First-principles data

HSE06 with spin-orbit coupling run on KTlTe2 (No. 140) finished: calculated electronic band gap = 0.6 eV
HSE06 hybrid DFT run on Ag2TcCl6 (No. 225) finished: calculated electronic band gap = 2.6 eV
r²SCAN+rVV10 run on CsTcCl5 (No. 59) finished: calculated electronic band gap = 0.6 eV
HSE06 hybrid DFT run on Cs2KCl3 (Cmcm) finished: calculated electronic band gap = 6.1 eV